DFT results

| formula | space group | case | theory | result |
|---|---|---|---|---|
| ordered Ba₀.₅Sr₀.₅TiO₃ | R3m | - | r²SCAN | compression modulus 130 GPa |
| ZnHfN₂ | P3m1 | (112̄0)-oriented surface, film 6.5 angstroms in thickness | HSE12 | computed direct band gap 3.399 eV |
| InCdGaF₆ | P312 | Cl_{F}, substituted fraction x = 1/18 | r2SCAN50 | computed largest gap near EF 6.302 eV; computed energy separation between the highest filled and lowest empty states 6.302 eV |
| BeCdSnSiP₄ | I4̄ | - | PBEsol | formation energy from the elements -0.16 eV atom⁻¹ |